Computed values

Compound	Symmetry	System	Method	Largest displacement of a host atom [Å]
Pb3SSe2	P-1	neutral Pb self-interstitial, 24-atom cell	DFT-r2SCAN	2.213